With r2SCAN, we obtain for an O atom (bonded to 3 In and 1 Zn; 2.75 Å from the defect) at an O vacancy holding two H (charge +2; as one H on metal and a hydroxyl; the missing O was bonded to 2 In and 2 Zn; nearest metals Zn at 1.9 Å, Zn at 2.0 Å, In at 2.3 Å, In at 2.7 Å and Ga at 3.5 Å) in reduced-density amorphous InGaZnO4 (ρ = 5.24 g cm⁻³) (remark: not checked against measurements; a learned potential made the glass; without the cell's charged background, about 0.2 eV higher per unit of positive charge; with the core hole its sign may differ) an initial-state O 1s binding-energy shift (relative to its element's mean in the defect-free film) of 0.20 eV and an initial-state O 1s binding-energy shift (relative to the same atom without the defect) of 0.20 eV.